Relaxed structures from a DFT study of interstitial H in amorphous In-Sn-Zn oxide (In:Sn:Zn = 1:1:1)

They can include metastable forms and reference structures, such as a clean host or a free molecule. Learned potentials proposed many of the starting structures, and made any amorphous part.

A periodic cell (HIn20O90Sn20Zn20, charge +1), relaxed in r2SCAN:
151
Lattice="12.3879 0 0 0 12.3879 0 0 0 12.3879" pbc="T T T"
O 3.402 5.555 0.057
O 12.077 0.434 0.169
Sn 1.462 1.418 0.156
In 10.729 6.813 0.173
O 2.948 12.373 0.157
O 2.643 3.047 0.328
O 0.045 3.22 0.317
O 4.619 10.36 0.286
In 7.463 1.9 0.419
Sn 1.488 4.796 0.377
O 7.343 12.211 0.476
O 5.389 7.539 0.822
O 11.807 8.761 0.935
O 9.664 1.805 0.955
O 0.346 6.335 1.098
Sn 7.441 7.602 1.144
O 9.969 10.971 1.074
O 10.288 4.609 1.615
Sn 10.837 0.287 1.75
Sn 1.254 8.344 1.696
O 1.896 10.28 1.657
O 4.606 4.266 1.919
Zn 4.157 6.324 1.898
O 9.507 7.43 1.896
Zn 5.088 9.322 1.914
O 7.371 5.774 2.135
In 8.098 11.061 2.08
O 1.659 1.295 2.19
Zn 11.889 3.597 2.286
O 7.178 2.346 2.402
O 7.098 9.184 2.399
O 1.382 4.268 2.511
In 3.037 11.936 2.461
O 4.366 1.172 2.591
Zn 10.72 8.938 2.557
O 2.455 7.032 2.764
In 3.183 2.939 2.952
O 11.274 2.008 3.066
Sn 9.126 5.795 3.197
O 11.894 11.697 3.157
O 9.33 0.139 3.26
In 9.094 2.256 3.293
Zn 6.025 4.822 3.321
O 4.3 10.405 3.312
H 5.735 11.272 3.348
In 0.504 6.008 3.402
O 12.386 8.128 3.384
O 6.592 11.783 3.456
O 9.597 9.918 3.736
Sn 6.01 1.425 3.764
O 5.069 6.709 3.782
In 0.56 0.999 4.023
O 8.697 4.075 4.096
O 10.92 5.719 4.144
O 5.058 3.191 4.295
Zn 8.038 9.05 4.317
O 8.112 7.125 4.501
O 2.212 12.019 4.508
Sn 10.52 11.433 4.735
O 2.092 2.31 4.763
In 3.228 6.894 4.929
Zn 3.062 10.181 4.85
O 7.702 1.733 4.978
O 5.093 0.588 5.322
O 2.178 8.615 5.319
O 3.211 4.871 5.472
O 6.42 5.081 5.512
O 0.785 5.94 5.514
Sn 6.305 7.146 5.505
In 0.18 8.427 5.495
O 11.616 0.619 5.613
O 6.65 9.364 5.615
O 11.974 10.367 5.662
Zn 5.725 11.115 5.741
Sn 3.216 0.796 5.908
In 8.009 3.612 6.074
O 11.881 3.521 6.222
Sn 4.845 3.964 6.212
Sn 11.2 5.461 6.243
In 1.575 3.814 6.272
O 4.54 7.42 6.437
O 3.826 11.112 6.433
O 9.34 11.458 6.375
Zn 8.128 0.576 6.472
O 11.072 7.534 6.572
O 9.296 5.104 6.67
Zn 11.008 1.928 6.954
O 3.582 2.542 6.987
In 0.304 11.667 7.098
O 1.755 0.766 7.302
O 9.119 2.188 7.341
O 6.304 3.025 7.295
O 6.741 11.829 7.301
O 6.952 7.328 7.446
Zn 7.011 9.38 7.621
Zn 8.255 6.026 7.957
O 1.671 10.382 8.035
O 4.693 5.051 8.076
O 11.344 0.324 8.347
O 11.615 5.673 8.265
O 1.542 3.753 8.411
Zn 5.035 7.401 8.362
Sn 3.587 10.706 8.388
O 5.21 9.544 8.533
O 11.236 9.702 8.53
In 9.695 11.167 8.519
Sn 11.154 7.654 8.64
O 4.177 0.254 8.828
In 2.631 1.879 8.943
Sn 6.255 0.294 9.007
O 9.292 7.132 9.103
Sn 5.826 3.805 9.192
O 7.756 4.519 9.212
O 8.152 9.809 9.168
In 2.889 5.026 9.317
O 8.333 0.31 9.381
In 8.745 2.454 9.424
Zn 0.627 9.75 9.487
O 0.524 7.833 9.561
O 6.578 2.084 9.831
Zn 12.09 4.695 9.794
O 3.626 6.905 9.828
O 3.933 3.289 10.105
O 6.281 7.699 10.256
O 3.395 10.047 10.306
In 11.672 0.635 10.397
O 10.688 2.526 10.364
O 1.282 1.38 10.512
Sn 8.358 8.246 10.48
Zn 1.901 7.317 10.745
O 10.169 11.501 10.696
O 6.109 11.594 10.655
O 1.3 5.279 10.804
In 5.514 9.592 10.814
Zn 7.784 5.095 11.125
O 10.338 8.374 11.114
O 5.792 4.818 11.158
O 0.694 10.69 11.158
Zn 8.183 11.501 11.196
O 10.806 5.17 11.259
Zn 4.906 6.684 11.377
O 8.416 3.329 11.612
O 8.351 6.691 11.931
In 11.166 10.136 11.902
O 7.593 9.326 12.04
Sn 2.529 10.4 12.073
Sn 10.379 3.454 12.224
O 5.426 1.931 12.347
Sn 4.505 3.689 12.29
O 2.257 8.347 12.317
Zn 5.153 12.348 12.314

A periodic cell (HIn20O90Sn20Zn20, charge +1), relaxed in r2SCAN:
151
Lattice="12.3879 0 0 0 12.3879 0 0 0 12.3879" pbc="T T T"
O 3.381 5.564 0.036
Sn 1.474 1.404 0.137
O 2.965 12.367 0.137
O 12.08 0.439 0.152
In 10.744 6.886 0.159
O 2.629 3.049 0.311
O 0.03 3.226 0.314
O 4.622 10.344 0.269
In 7.445 1.936 0.422
Sn 1.47 4.793 0.363
O 7.298 12.255 0.48
O 5.412 7.492 0.832
O 9.654 1.794 0.941
O 11.797 8.777 0.931
O 9.954 10.987 1.038
O 0.339 6.34 1.096
Sn 7.423 7.44 1.272
O 1.904 10.277 1.644
Sn 10.839 0.282 1.734
O 10.289 4.541 1.694
Sn 1.254 8.347 1.689
O 4.581 4.267 1.906
Zn 4.127 6.301 1.89
O 9.513 7.366 1.915
Zn 5.103 9.308 1.873
In 8.089 11.065 2.033
O 1.671 1.283 2.171
O 7.406 5.627 2.168
Zn 11.928 3.557 2.3
O 7.126 9.152 2.316
O 7.183 2.379 2.414
In 3.061 11.92 2.44
O 1.389 4.268 2.505
O 4.386 1.156 2.561
Zn 10.722 8.909 2.567
O 2.454 7.03 2.76
In 3.185 2.915 2.932
O 11.289 1.968 3.049
O 11.89 11.667 3.133
O 9.327 0.124 3.242
Sn 9.179 5.726 3.227
In 9.105 2.235 3.29
Zn 5.997 4.766 3.324
O 4.32 10.381 3.285
H 5.742 11.247 3.333
In 0.519 6.004 3.405
O 0.007 8.127 3.379
O 6.602 11.755 3.439
Sn 6.022 1.406 3.749
O 9.594 9.908 3.712
O 5.08 6.688 3.763
In 0.573 0.957 4.004
O 8.811 4.028 4.169
O 10.952 5.756 4.181
O 5.053 3.164 4.284
Zn 8.044 9.043 4.299
O 8.096 7.11 4.438
O 2.228 11.997 4.479
O 2.094 2.288 4.739
Sn 10.519 11.423 4.715
Zn 3.082 10.161 4.824
In 3.232 6.879 4.924
O 7.698 1.723 4.973
O 5.09 0.568 5.292
O 2.189 8.606 5.308
O 3.228 4.853 5.443
O 6.436 5.051 5.488
O 0.812 5.943 5.522
Sn 6.309 7.116 5.481
In 0.192 8.421 5.495
O 11.616 0.609 5.591
O 6.642 9.351 5.569
O 11.975 10.359 5.645
Zn 5.732 11.111 5.731
Sn 3.219 0.775 5.893
In 8.028 3.602 6.096
O 11.891 3.521 6.215
In 1.59 3.796 6.243
Sn 4.855 3.945 6.204
Sn 11.221 5.459 6.269
O 4.551 7.406 6.422
O 3.828 11.098 6.41
O 9.345 11.454 6.356
Zn 8.138 0.571 6.458
O 11.089 7.533 6.588
O 9.309 5.114 6.682
Zn 11.02 1.925 6.937
O 3.591 2.523 6.958
In 0.294 11.655 7.092
O 1.744 0.762 7.271
O 9.129 2.182 7.349
O 6.312 3.023 7.305
O 6.735 11.858 7.282
O 6.963 7.314 7.414
Zn 7.02 9.37 7.555
Zn 8.274 6.044 7.962
O 1.676 10.377 8.019
O 4.69 5.049 8.056
O 11.347 0.35 8.326
O 11.623 5.679 8.292
O 1.566 3.737 8.372
Zn 5.044 7.417 8.351
Sn 3.593 10.71 8.368
O 5.225 9.556 8.498
O 11.258 9.72 8.52
In 9.703 11.186 8.509
Sn 11.15 7.671 8.652
O 4.162 0.275 8.765
In 2.63 1.879 8.915
Sn 6.245 0.341 8.978
O 8.203 9.775 9.02
Sn 5.83 3.836 9.195
O 7.766 4.539 9.216
O 9.303 7.11 9.155
In 2.869 5.027 9.296
O 8.32 0.315 9.395
In 8.743 2.466 9.431
Zn 0.645 9.758 9.485
O 0.498 7.845 9.611
O 6.584 2.116 9.834
Zn 12.007 4.69 9.84
O 3.619 6.898 9.812
O 3.933 3.307 10.098
O 6.275 7.722 10.232
O 3.404 10.043 10.281
In 11.663 0.685 10.376
O 10.698 2.598 10.359
O 1.283 1.386 10.495
Sn 8.343 8.31 10.452
O 6.026 11.679 10.626
Zn 1.904 7.303 10.745
O 10.197 11.542 10.669
O 1.265 5.259 10.788
In 5.545 9.65 10.775
Zn 7.807 5.147 11.114
O 10.317 8.423 11.115
O 5.8 4.846 11.153
O 0.72 10.68 11.164
Zn 8.157 11.497 11.2
O 10.746 5.205 11.315
Zn 4.919 6.707 11.351
O 8.411 3.371 11.631
O 7.592 9.6 11.804
In 11.178 10.174 11.885
O 8.284 6.783 11.951
Sn 2.553 10.384 12.059
O 5.415 1.971 12.344
Sn 10.363 3.467 12.264
Sn 4.486 3.713 12.262
O 2.267 8.334 12.317
Zn 5.14 12.384 12.301

A periodic cell (HIn20O90Sn20Zn20, charge +1), relaxed in HSE06:
151
Lattice="12.3879 0 0 0 12.3879 0 0 0 12.3879" pbc="T T T"
O 3.364 5.541 0.037
Sn 1.475 1.39 0.129
O 2.951 12.351 0.141
O 12.077 0.458 0.162
In 10.741 6.9 0.174
O 2.606 3.042 0.276
O 0.012 3.24 0.303
O 4.616 10.339 0.252
In 7.43 1.95 0.45
Sn 1.457 4.783 0.36
O 7.312 12.28 0.463
O 5.42 7.473 0.853
O 11.798 8.777 0.948
O 9.652 1.801 0.975
O 9.959 11.012 1.044
O 0.338 6.337 1.082
Sn 7.414 7.402 1.31
O 1.928 10.252 1.645
Sn 10.845 0.294 1.745
O 10.283 4.531 1.702
Sn 1.253 8.337 1.677
O 4.554 4.247 1.902
Zn 4.108 6.289 1.884
O 9.509 7.334 1.922
Zn 5.119 9.321 1.855
In 8.09 11.085 2.007
O 1.678 1.284 2.161
O 7.412 5.599 2.186
Zn 11.924 3.543 2.289
O 7.158 9.154 2.276
O 7.181 2.369 2.435
In 3.066 11.914 2.438
O 1.382 4.269 2.489
O 4.384 1.151 2.563
Zn 10.72 8.885 2.584
O 2.444 7.029 2.755
In 3.183 2.895 2.928
O 11.295 1.957 3.056
O 11.889 11.678 3.138
Sn 9.189 5.698 3.227
O 9.337 0.115 3.252
In 9.1 2.216 3.299
Zn 5.971 4.758 3.332
O 4.328 10.386 3.273
H 5.753 11.257 3.318
In 0.527 6.001 3.397
O 0.021 8.116 3.373
O 6.608 11.768 3.394
O 9.619 9.899 3.742
Sn 6.016 1.4 3.754
O 5.075 6.672 3.773
In 0.581 0.953 3.999
O 8.857 4.007 4.182
O 10.958 5.76 4.171
O 5.042 3.147 4.292
Zn 8.049 9.038 4.289
O 8.078 7.099 4.41
O 2.238 12.005 4.467
O 2.094 2.29 4.734
Sn 10.53 11.427 4.72
Zn 3.095 10.159 4.817
In 3.247 6.867 4.931
O 7.688 1.73 4.975
O 5.077 0.526 5.257
O 2.202 8.59 5.3
O 3.245 4.856 5.476
O 6.435 5.036 5.475
O 0.816 5.903 5.499
Sn 6.32 7.094 5.482
In 0.207 8.45 5.463
O 11.631 0.609 5.586
O 6.651 9.336 5.572
O 11.99 10.375 5.653
Zn 5.723 11.091 5.769
Sn 3.225 0.771 5.88
In 8.041 3.611 6.094
O 11.899 3.533 6.229
In 1.593 3.804 6.224
Sn 4.865 3.931 6.21
Sn 11.23 5.457 6.248
O 4.571 7.4 6.412
O 3.811 11.099 6.421
O 9.369 11.481 6.362
Zn 8.145 0.586 6.463
O 11.133 7.535 6.553
O 9.32 5.129 6.674
Zn 11.025 1.927 6.933
O 3.636 2.486 6.942
In 0.302 11.673 7.095
O 1.76 0.761 7.255
O 6.336 3.054 7.307
O 6.723 11.903 7.281
O 9.134 2.198 7.36
O 6.972 7.282 7.407
Zn 7.024 9.323 7.559
Zn 8.305 6.038 7.995
O 4.699 5.03 8.062
O 1.668 10.406 8.05
O 11.358 0.348 8.333
O 1.629 3.731 8.332
O 11.618 5.706 8.269
Zn 5.037 7.421 8.346
Sn 3.583 10.725 8.378
O 5.213 9.575 8.488
O 11.252 9.717 8.509
In 9.709 11.188 8.51
Sn 11.15 7.692 8.597
O 4.155 0.274 8.769
In 2.63 1.876 8.898
Sn 6.234 0.345 8.977
O 8.23 9.756 8.987
Sn 5.839 3.84 9.197
O 7.768 4.533 9.244
O 9.329 7.141 9.171
In 2.887 5.007 9.299
O 8.309 0.304 9.399
In 8.729 2.453 9.432
Zn 0.629 9.757 9.499
O 0.44 7.843 9.647
O 6.585 2.117 9.809
O 3.611 6.878 9.806
Zn 11.978 4.84 9.882
O 3.942 3.298 10.091
O 6.266 7.752 10.226
O 3.401 10.049 10.281
In 11.653 0.698 10.381
O 10.627 2.554 10.407
O 1.279 1.371 10.49
Sn 8.339 8.332 10.46
O 5.988 11.705 10.615
Zn 1.9 7.302 10.728
O 10.225 11.539 10.659
O 1.274 5.259 10.787
In 5.547 9.677 10.759
Zn 7.788 5.145 11.147
O 5.778 4.84 11.152
O 10.266 8.445 11.192
O 0.719 10.65 11.195
Zn 8.162 11.525 11.18
O 10.713 5.213 11.349
Zn 4.932 6.71 11.345
O 8.392 3.383 11.684
O 7.575 9.663 11.737
In 11.172 10.18 11.906
O 8.227 6.812 11.961
Sn 2.555 10.369 12.062
Zn 5.123 0.017 12.283
O 5.413 1.993 12.346
Sn 10.343 3.461 12.28
Sn 4.463 3.712 12.255
O 2.258 8.327 12.312

A periodic cell (HIn20O90Sn20Zn20, charge +1), relaxed in r2SCAN:
151
Lattice="12.3879 0 0 0 12.3879 0 0 0 12.3879" pbc="T T T"
O 3.423 5.533 0.078
O 12.068 0.441 0.162
Sn 1.463 1.412 0.152
In 10.732 6.803 0.162
O 2.942 12.354 0.159
O 2.658 3.031 0.346
O 0.051 3.219 0.305
O 4.619 10.328 0.328
In 7.455 1.908 0.404
Sn 1.507 4.794 0.383
O 7.351 12.224 0.479
O 5.404 7.518 0.806
O 11.808 8.745 0.926
O 9.643 1.815 0.965
O 0.341 6.318 1.095
Sn 7.445 7.603 1.124
O 9.978 10.961 1.063
O 10.283 4.606 1.597
Sn 10.83 0.286 1.74
Sn 1.252 8.306 1.693
O 1.891 10.248 1.669
O 4.678 4.248 1.911
O 9.512 7.439 1.881
Zn 4.278 6.282 1.996
Zn 5.066 9.244 2.001
O 7.389 5.771 2.103
In 8.101 11.036 2.054
O 1.653 1.28 2.185
Zn 11.886 3.602 2.268
O 7.12 2.419 2.397
O 7.109 9.174 2.391
O 1.388 4.249 2.505
Zn 10.723 8.947 2.544
In 3.023 11.917 2.463
O 4.368 1.145 2.566
O 2.439 6.987 2.761
In 3.2 2.932 2.938
O 11.261 2.02 3.063
Zn 6.335 4.386 3.122
O 9.313 0.145 3.234
Sn 9.128 5.832 3.196
O 11.885 11.707 3.153
In 9.092 2.264 3.266
O 4.294 10.417 3.337
H 5.73 11.244 3.346
In 0.515 5.984 3.415
O 12.367 8.1 3.383
O 6.592 11.761 3.421
O 5.026 7.087 3.743
O 9.6 9.925 3.728
Sn 6.001 1.356 3.76
In 0.554 1.011 4.017
O 8.548 4.093 4.007
O 10.915 5.645 4.133
O 5.067 3.125 4.279
Zn 8.038 9.064 4.317
O 8.127 7.141 4.49
O 2.198 12.026 4.515
O 2.095 2.313 4.746
Sn 10.51 11.444 4.729
O 7.705 1.723 4.945
In 3.225 6.949 4.91
Zn 3.048 10.189 4.861
O 5.086 0.548 5.324
O 2.142 8.637 5.333
O 3.209 4.886 5.37
O 6.377 5.102 5.405
Sn 6.272 7.161 5.441
O 0.77 5.918 5.528
In 0.147 8.434 5.489
O 11.607 0.627 5.604
O 6.652 9.376 5.616
O 11.959 10.377 5.663
Zn 5.699 11.087 5.782
Sn 3.211 0.805 5.904
In 7.981 3.619 6.043
O 11.884 3.509 6.227
In 1.585 3.827 6.249
Sn 4.834 3.999 6.152
Sn 11.2 5.444 6.247
O 9.329 11.465 6.366
Zn 8.115 0.583 6.467
O 4.524 7.396 6.45
O 3.801 11.114 6.452
O 9.279 5.101 6.612
O 11.058 7.519 6.567
Zn 10.999 1.927 6.953
O 3.579 2.569 6.957
In 0.307 11.68 7.088
O 6.293 3.065 7.244
O 1.746 0.794 7.292
O 9.102 2.193 7.323
O 6.733 11.851 7.304
O 6.943 7.315 7.397
Zn 7.015 9.347 7.615
Zn 8.25 6.027 7.913
O 4.675 5.055 8.046
O 1.662 10.418 8.062
O 11.335 0.324 8.339
O 11.576 5.66 8.27
O 1.542 3.772 8.394
Zn 5.038 7.402 8.353
Sn 3.583 10.707 8.408
O 5.215 9.553 8.535
O 11.229 9.694 8.523
In 9.691 11.166 8.51
Sn 11.142 7.649 8.64
O 4.168 0.26 8.835
In 2.626 1.891 8.933
Sn 6.247 0.281 9.023
O 9.272 7.131 9.075
Sn 5.819 3.817 9.152
O 7.755 4.521 9.183
O 8.151 9.807 9.151
In 2.892 5.037 9.305
O 8.326 0.307 9.398
In 8.737 2.453 9.41
O 0.535 7.819 9.521
Zn 0.614 9.742 9.487
O 6.568 2.095 9.787
Zn 12.112 4.701 9.789
O 3.633 6.907 9.832
O 3.929 3.294 10.089
O 6.285 7.701 10.251
O 3.404 10.035 10.32
In 11.671 0.63 10.389
O 10.673 2.51 10.362
O 1.28 1.382 10.507
Sn 8.359 8.245 10.464
Zn 1.897 7.318 10.732
O 10.174 11.49 10.688
O 6.1 11.589 10.675
O 1.314 5.278 10.807
In 5.513 9.583 10.839
O 5.794 4.817 11.127
Zn 7.782 5.103 11.093
O 10.355 8.357 11.08
O 10.809 5.166 11.241
O 0.7 10.673 11.164
Zn 8.186 11.503 11.195
Zn 4.895 6.679 11.388
O 8.41 3.335 11.6
O 8.361 6.692 11.912
In 11.17 10.12 11.891
O 7.615 9.334 12.03
Sn 2.534 10.376 12.088
Sn 10.379 3.456 12.21
O 5.426 1.923 12.326
Sn 4.509 3.687 12.263
O 2.25 8.326 12.313
Zn 5.139 12.33 12.341

A periodic cell (HIn20O90Sn20Zn20, charge +1), relaxed in r2SCAN:
151
Lattice="12.3879 0 0 0 12.3879 0 0 0 12.3879" pbc="T T T"
Sn 1.478 1.4 0.148
O 3.4 5.549 0.074
O 12.075 0.447 0.163
In 10.748 6.877 0.167
O 2.962 12.352 0.152
O 2.645 3.037 0.34
O 0.037 3.227 0.319
O 4.622 10.315 0.322
In 7.439 1.95 0.435
Sn 1.489 4.793 0.385
O 7.305 12.273 0.503
O 5.426 7.473 0.831
O 11.797 8.766 0.942
O 9.636 1.807 0.972
O 9.961 10.985 1.041
O 0.337 6.328 1.106
Sn 7.427 7.441 1.272
Sn 10.836 0.282 1.742
O 10.29 4.544 1.694
Sn 1.252 8.316 1.7
O 1.901 10.251 1.668
O 4.641 4.251 1.92
O 9.52 7.373 1.917
Zn 4.221 6.27 1.991
Zn 5.081 9.242 1.958
In 8.092 11.04 2.022
O 1.674 1.271 2.182
O 7.43 5.622 2.15
Zn 11.928 3.562 2.301
O 7.134 9.144 2.325
O 7.129 2.454 2.437
O 4.399 1.123 2.54
O 1.396 4.252 2.514
In 3.051 11.901 2.458
Zn 10.728 8.913 2.577
O 2.441 6.993 2.771
In 3.2 2.902 2.932
O 11.285 1.975 3.059
O 11.885 11.674 3.145
O 9.316 0.128 3.236
Zn 6.254 4.381 3.177
Sn 9.19 5.751 3.235
In 9.106 2.237 3.284
O 4.316 10.387 3.323
In 0.536 5.985 3.434
O 12.385 8.105 3.395
H 5.742 11.215 3.35
O 6.608 11.728 3.426
O 5.041 7.028 3.739
O 9.598 9.913 3.72
Sn 6.016 1.335 3.761
In 0.571 0.965 4.015
O 8.711 4.039 4.118
O 10.959 5.696 4.187
O 5.043 3.085 4.287
Zn 8.047 9.051 4.313
O 8.113 7.119 4.435
O 2.22 12.002 4.5
O 2.097 2.29 4.741
Sn 10.512 11.431 4.726
Zn 3.072 10.168 4.849
In 3.235 6.93 4.922
O 7.699 1.708 4.959
O 5.083 0.518 5.303
O 2.161 8.625 5.341
O 3.227 4.868 5.368
O 6.392 5.057 5.357
Sn 6.284 7.123 5.432
In 0.167 8.427 5.508
O 11.61 0.615 5.599
O 0.803 5.924 5.554
O 6.649 9.356 5.587
O 11.965 10.368 5.662
Zn 5.711 11.077 5.79
Sn 3.218 0.782 5.906
In 8.013 3.607 6.08
O 11.894 3.511 6.232
In 1.6 3.809 6.236
Sn 4.846 3.975 6.159
Sn 11.224 5.446 6.286
O 4.545 7.382 6.447
O 3.806 11.095 6.444
O 9.337 11.459 6.365
Zn 8.128 0.575 6.469
O 11.076 7.521 6.598
O 9.3 5.11 6.652
O 3.6 2.543 6.949
Zn 11.014 1.925 6.951
In 0.299 11.668 7.099
O 1.738 0.786 7.277
O 9.115 2.184 7.349
O 6.312 3.079 7.266
O 6.729 11.879 7.302
O 6.958 7.288 7.379
Zn 7.029 9.326 7.566
Zn 8.276 6.04 7.947
O 4.676 5.054 8.039
O 1.669 10.409 8.061
O 11.34 0.351 8.334
O 11.593 5.67 8.31
O 1.57 3.753 8.368
Zn 5.049 7.417 8.355
Sn 3.592 10.708 8.402
O 5.233 9.563 8.514
O 11.253 9.713 8.529
In 9.7 11.185 8.517
Sn 11.14 7.668 8.665
O 4.154 0.278 8.788
In 2.63 1.892 8.92
Sn 6.236 0.324 9.011
O 8.203 9.771 9.022
O 9.288 7.11 9.149
Sn 5.826 3.851 9.173
O 7.768 4.54 9.211
In 2.874 5.039 9.295
O 8.313 0.309 9.431
In 8.736 2.464 9.435
Zn 0.633 9.752 9.502
O 0.512 7.832 9.587
O 6.574 2.126 9.799
O 3.628 6.9 9.83
Zn 12.03 4.706 9.855
O 3.931 3.316 10.097
O 6.284 7.726 10.242
O 3.415 10.028 10.31
In 11.665 0.681 10.385
O 10.682 2.579 10.377
O 1.284 1.391 10.505
Sn 8.348 8.312 10.458
Zn 1.903 7.305 10.748
O 10.207 11.533 10.676
O 6.013 11.677 10.665
O 1.283 5.26 10.806
In 5.548 9.643 10.815
O 5.802 4.849 11.14
Zn 7.805 5.155 11.107
O 10.336 8.409 11.102
O 0.728 10.667 11.185
Zn 8.164 11.508 11.217
O 10.751 5.203 11.315
Zn 4.915 6.706 11.374
O 8.406 3.378 11.641
O 7.615 9.609 11.817
In 11.183 10.163 11.893
O 8.298 6.785 11.953
Sn 2.559 10.364 12.087
O 5.42 1.973 12.337
Sn 10.364 3.469 12.268
Sn 4.491 3.717 12.256
O 2.261 8.316 12.328
Zn 5.13 12.376 12.347

A periodic cell (HIn20O90Sn20Zn20, charge +1), relaxed in HSE06:
151
Lattice="12.3879 0 0 0 12.3879 0 0 0 12.3879" pbc="T T T"
Sn 1.476 1.387 0.138
O 3.379 5.529 0.072
O 12.07 0.468 0.173
In 10.746 6.899 0.182
O 2.948 12.341 0.15
O 2.618 3.033 0.302
O 0.016 3.242 0.308
O 4.616 10.318 0.287
Sn 1.472 4.784 0.379
In 7.424 1.967 0.47
O 7.318 12.3 0.487
O 5.431 7.456 0.855
O 9.633 1.815 1.009
O 11.8 8.772 0.958
O 9.963 11.013 1.046
O 0.338 6.33 1.091
Sn 7.418 7.397 1.317
O 10.289 4.534 1.709
Sn 1.254 8.315 1.687
O 1.927 10.233 1.663
Sn 10.841 0.295 1.755
O 4.603 4.232 1.915
O 9.515 7.34 1.926
Zn 5.102 9.275 1.909
Zn 4.188 6.264 1.98
In 8.094 11.061 1.998
O 1.681 1.273 2.171
O 7.439 5.586 2.172
Zn 11.928 3.545 2.294
O 7.162 9.145 2.284
O 4.397 1.123 2.542
O 7.127 2.458 2.463
O 1.39 4.257 2.499
In 3.06 11.898 2.451
Zn 10.725 8.889 2.594
O 2.433 7.003 2.765
In 3.193 2.879 2.927
O 11.294 1.961 3.065
O 11.882 11.681 3.15
O 9.326 0.12 3.249
Zn 6.19 4.412 3.2
Sn 9.204 5.717 3.237
In 9.1 2.218 3.295
O 4.326 10.387 3.298
H 5.754 11.232 3.328
In 0.544 5.988 3.421
O 0.015 8.102 3.387
O 6.612 11.748 3.379
O 9.617 9.905 3.746
Sn 6.01 1.339 3.764
O 5.044 6.93 3.764
In 0.58 0.954 4.01
O 8.803 4.014 4.154
O 10.969 5.726 4.181
O 5.024 3.074 4.296
Zn 8.05 9.04 4.303
O 8.093 7.101 4.405
O 2.233 12.006 4.482
O 2.096 2.287 4.738
Sn 10.522 11.433 4.731
Zn 3.091 10.161 4.835
In 3.248 6.905 4.937
O 7.686 1.717 4.962
O 5.069 0.478 5.262
O 2.182 8.605 5.328
O 3.246 4.864 5.422
O 6.402 5.026 5.356
Sn 6.295 7.088 5.437
O 0.813 5.891 5.526
In 0.189 8.457 5.473
O 11.624 0.612 5.594
O 6.655 9.337 5.587
O 11.978 10.38 5.668
Zn 5.708 11.06 5.821
Sn 3.224 0.772 5.891
In 8.034 3.616 6.084
O 11.902 3.525 6.243
In 1.601 3.81 6.219
Sn 4.859 3.948 6.175
Sn 11.236 5.448 6.263
O 4.567 7.375 6.441
O 3.793 11.093 6.448
O 9.361 11.485 6.371
Zn 8.136 0.59 6.472
O 11.125 7.527 6.562
O 9.319 5.123 6.661
Zn 11.02 1.927 6.944
O 3.648 2.493 6.937
In 0.303 11.68 7.105
O 1.755 0.775 7.261
O 6.341 3.102 7.278
O 6.714 11.926 7.297
O 9.123 2.198 7.36
O 6.971 7.252 7.372
Zn 7.033 9.277 7.565
O 4.687 5.03 8.048
Zn 8.309 6.034 7.988
O 1.66 10.425 8.081
O 11.351 0.35 8.34
O 1.635 3.739 8.328
O 11.602 5.701 8.284
Zn 5.041 7.418 8.352
Sn 3.58 10.72 8.403
O 5.221 9.582 8.5
O 11.246 9.714 8.519
In 9.703 11.187 8.519
Sn 11.143 7.691 8.607
O 4.146 0.272 8.789
In 2.63 1.882 8.903
Sn 6.225 0.333 9.004
O 8.228 9.75 8.987
Sn 5.837 3.853 9.182
O 7.772 4.533 9.245
O 9.319 7.14 9.173
In 2.89 5.013 9.299
O 8.303 0.3 9.426
In 8.723 2.452 9.436
Zn 0.619 9.753 9.514
O 0.442 7.835 9.645
O 6.576 2.126 9.783
O 3.618 6.876 9.822
Zn 11.992 4.855 9.899
O 3.94 3.303 10.093
O 6.272 7.755 10.234
O 3.407 10.035 10.302
In 11.653 0.697 10.389
O 10.611 2.541 10.426
O 1.278 1.376 10.5
Sn 8.342 8.335 10.469
O 5.979 11.707 10.649
Zn 1.902 7.301 10.733
O 10.231 11.535 10.666
O 1.288 5.258 10.801
In 5.55 9.674 10.785
O 5.779 4.843 11.143
Zn 7.787 5.152 11.144
O 10.275 8.44 11.189
O 0.723 10.646 11.212
Zn 8.166 11.538 11.199
O 10.714 5.214 11.353
Zn 4.927 6.71 11.367
O 8.387 3.392 11.7
O 7.589 9.674 11.747
In 11.176 10.175 11.913
O 8.234 6.815 11.966
Sn 2.56 10.355 12.082
Sn 4.465 3.717 12.25
Zn 5.112 0.016 12.318
O 5.418 1.998 12.343
Sn 10.342 3.466 12.289
O 2.254 8.317 12.32
